First-principles data

We ran rVV10 on RuSe₂ (space group C2/m) (shear strain of +3.6% between the [001] and [010] directions) (remark: without LO-TO splitting) and found that its highest-frequency Γ mode without LO–TO splitting is 297 1/cm.
When Ta5Cr (space group C2/m) (+1% uniaxial strain along [001]) is calculated with r2SCAN (remark: without LO-TO splitting), the highest-frequency Γ mode without LO–TO splitting is 235 1/cm.
When TlLi₃ (space group Fm-3m) (3 GPa) is calculated with PBEsol (remark: without LO-TO splitting), the highest-frequency Γ mode without LO–TO splitting is 387 1/cm.
We ran rev-vdW-DF2 on LuIrSi3 (space group I4mm) (remark: without LO-TO splitting) and found that its highest-frequency Γ mode without LO–TO splitting is 436 1/cm.
When WHfSe₂Te₂ (space group P-6m2) (in the VWSe₂Te₂ lattice) is calculated with rVV10 (remark: without LO-TO splitting), the highest-frequency Γ mode without LO–TO splitting is 273 1/cm.
We ran r2SCAN on Al₃AsSb₂ (space group Imm2) (4.5 GPa) (remark: without LO-TO splitting) and found that its highest-frequency Γ mode without LO–TO splitting is 376 1/cm.
We ran PBEsol on MoPt (space group Pmma) (+1.2% shear strain between [010] and [001]) (remark: without LO-TO splitting) and found that its highest-frequency Γ mode without LO–TO splitting is 227 1/cm.
When BiO₂ (space group C2/c) (-0.8% uniaxial strain parallel to [100]) is calculated with HSE06 (remark: doubtful: this method may have relaxed the cell to another structure than the given one; without LO-TO splitting), the highest-frequency Γ mode without LO–TO splitting is 700 1/cm.